Computed values

Within r²SCAN+rVV10//rev-vdW-DF2, CH3NCH2 adsorbed on Al-terminated D023-ZrAl3(110) (remark: the same calculation in rev-vdW-DF2 missed its lab check on binding energies) is found to have a harmonic free energy of adsorption at 10 Pa and 200 °C of -0.31 eV, a harmonic free energy of adsorption at 10 Pa and 300 °C of -0.03 eV and a harmonic free energy of adsorption at 10 Pa and 400 °C of 0.25 eV.

Within RPBE//rev-vdW-DF2, AlH2F on the Al-terminated (10-11) surface of Ni2Al3 (remark: the same calculation in rev-vdW-DF2 missed its lab check on binding energies) is found to have a harmonic free energy of adsorption at 10 Pa and 200 °C of -0.58 eV, a harmonic free energy of adsorption at 10 Pa and 300 °C of -0.32 eV and a harmonic free energy of adsorption at 10 Pa and 400 °C of -0.07 eV.

CH3CCH on η2-CuAl(001) with mixed Al/Cu termination (cell axes ordered b < c < a) was studied in RPBE//rev-vdW-DF2 (remark: the same calculation in rev-vdW-DF2 missed its lab check on binding energies), where its harmonic free energy of adsorption at 10 Pa and 200 °C equals -0.07 eV, its harmonic free energy of adsorption at 10 Pa and 300 °C equals 0.19 eV and its harmonic free energy of adsorption at 10 Pa and 400 °C equals 0.44 eV.

Within optB88-vdW//rev-vdW-DF2, CH3CHCHC(CH3)O on the Al-terminated (100) surface of NiAl (remark: the same calculation in rev-vdW-DF2 missed its lab check on binding energies) is found to have a harmonic free energy of adsorption at 10 Pa and 200 °C of -1.98 eV, a harmonic free energy of adsorption at 10 Pa and 300 °C of -1.68 eV and a harmonic free energy of adsorption at 10 Pa and 400 °C of -1.38 eV.